Calculated properties

BaHgO<sub>2</sub> [R-3m]
functional: r2SCAN meta-GGA
√⟨u²⟩ per Cartesian component for Ba at 0 K: 0.040 Å
√⟨u²⟩ per Cartesian component for Hg at 0 K: 0.040 Å
√⟨u²⟩ per Cartesian component for O at 0 K: 0.067 Å

2H β-GaSe
functional: HSE06+SOC
intrinsic Seebeck coefficient along the a axis at 900 K: -808 μV/K
thermopower S (undoped, c direction, 900 K): 470 μV/K

FrCuF<sub>5</sub> [Immm]
functional: r2SCAN meta-GGA
highest lattice vibrational frequency: 687 1/cm
highest longitudinal-optic mode frequency at the Brillouin zone centre: 678 1/cm

HfZr2S6 [C2/m]
functional: r2SCAN and r2SCAN+rVV10
electronic contribution to the dielectric constant: 7.91
ionic permittivity: 20.6
index of refraction: 2.81
Δn: 0.826
below-gap reflectance: 0.226
high-frequency polarizability α<sub>∞</sub>: 34.0 Å³ per formula unit

Y2CoTiO6 [P21/c]
functional: HSE06 hybrid DFT
electronic contribution to the dielectric constant: 4.63
index of refraction: 2.15
Δn: 0.059
below-gap reflectance: 0.133
high-frequency polarizability α<sub>∞</sub>: 14.9 Å³ per formula unit

B2 RuAl [Pm-3m], inner-shell 3d electrons of Ru atoms, reference: ruthenium, in space group 194
functional: r2SCAN meta-GGA
binding energy with respect to E<sub>F</sub>: 278.81 eV
core-level shift: -1.19 eV
core-level binding energy shift due to initial-state effects: -1.36 eV
core-hole screening contribution to the binding energy shift: 0.16 eV

Hg3CdS4 [Pmn21]
functional: r2SCAN+rVV10
average self-force constant of Hg: 69 N/m
average self-force constant of Cd: 95 N/m
average self-force constant of S: 117 N/m

BaRh2 [Fd-3m]
functional: r2SCAN meta-GGA
phonon contribution to the Helmholtz free energy (T = 50 K): 17 meV/atom
phonon contribution to the Helmholtz free energy (T = 100 K): 10 meV/atom
phonon contribution to the Helmholtz free energy (T = 200 K): -19 meV/atom
phonon contribution to the Helmholtz free energy (T = 298 K): -61 meV/atom
phonon contribution to the Helmholtz free energy (T = 600 K): -232 meV/atom
phonon contribution to the Helmholtz free energy (T = 1000 K): -519 meV/atom